Simulation summary

Crystal & Space group & Functional & Volume [Å³/atom] \\
\hline
InAlP2 & No. 122 & optB88-vdW & 23.3 \\
CaZnOS & No. 186 & SCAN & 17.1 \\